At the r²SCAN+rVV10 level, La2Ru2Br (P-6m2) (remark: the magnetic order is undecided) shows a net spin moment of 0.26 μB per atom.
At the r²SCAN+rVV10 level, Li2CeI6 (P-31m) shows a net spin moment of 0.00 μB per atom.
According to DFT (r2SCAN), KAu(IO3)4 (P1) has a net spin moment of 0.00 μB per atom.
At the DFT-PBE level, ordered AgSe3.5S5.5 (P1) shows a net spin moment of 0.00 μB per atom.
At the r²SCAN+rVV10 level, wurtz-stannite AgCd2GaS4 shows a net spin moment of 0.00 μB per atom.
At the DFT (r2SCAN) level, NiCr2GeO6 (R3) shows a net spin moment of 0.40 μB per atom.
According to hybrid DFT (HSE06), LiSiON (R3m) has a net spin moment of 0.00 μB per atom.
At the hybrid DFT (HSE06) level, KNiRuO4 (Pm) shows a net spin moment of 0.14 μB per atom.